Computed values

| compound | case | functional | remark | result |
|---|---|---|---|---|
| CH on Ru(0001) with 3.9 preadsorbed CN per nm² | 1.02 nm² cell | RPBE//rev-vdW-DF2 | the same calculation in rev-vdW-DF2 missed its lab check on clean surfaces | formation energy (against CH4(g) and H2(g)) 1.21 eV; change in adsorption energy from the clean surface (positive if weaker) 0.34 eV |
| NHN adsorbed on the Mo (321) facet | - | RPBE//rev-vdW-DF2 | the same calculation in rev-vdW-DF2 missed its lab check | formation energy (against NH3(g) and H2(g)) 0.89 eV |
| CH3C(C)(CH3)NH2 adsorbed on the Rh (111) facet | - | optB88-vdW//rev-vdW-DF2 | the same calculation in rev-vdW-DF2 missed its lab check | formation energy (against CH4(g), NH3(g) and H2(g)) 2.19 eV |
| substitutional F at the O site in low-density amorphous InGaZnO4 (ρ = 4.75 g/cm³) | at an O site originally bonded to Ga at 1.82 Å, In at 2.15 Å, In at 2.16 Å, Fermi level at the conduction band minimum, against ½F2 and ½O2 | hybrid DFT (HSE06) | a learned potential made the glass; not checked against measurements; one site in one model | formation energy (charge +1) -0.47 eV |